Calculated properties

Calculations on In4SbP3 in P-43m with DFT (PBE) yield a ΔE<sub>mix</sub> vs. F-43m InSb and F-43m InP of 42.95 meV/atom.
Calculations on monoclinic Hf<sub>3</sub>S<sub>3</sub>TeSe<sub>2</sub> in C2/m, no. 12 with PBE+D3(BJ) yield a DOS near E<sub>F</sub> (about ±0.4 eV) of 0.159 states/eV per atom and a ΔE<sub>mix</sub> vs. P-3m1 HfSSe and P-3m1 HfSTe of 5.868 meV/atom.